compound; symmetry; method; remark; E_f [eV atom⁻¹]
Cd4MgO5; No. 82; r2SCAN+rVV10; -; -1.52
HfZrSnC; P-3m1; DFT (LDA); -; -0.89
H5NCl2; Imm2; PBEsol+D3(BJ); -; -0.73
KRbCl2F2; No. 63; DFT (PBEsol); -; -1.87
TiNb4AlC2; P-6m2; r2SCAN+SOC; -; -0.50
AuZr2As4; No. 115; PET-OMat-S (machine-learned potential); -; -0.67
OsLaRa2O6; No. 225; hybrid DFT (HSE06); not the ground state; -2.43
SnLiNaF6; No. 149; DFT (r2SCAN); -; -2.95
Ni4ZrTi2Sb4; No. 121; DFT (PBEsol); -; -0.62
InGa4N5; No. 71; DFT (PBEsol); -; -0.04
SnTaZrTe6; No. 156; rVV10; -; -0.35
InAg2Ti; No. 216; RPA@r2SCAN; -; 0.00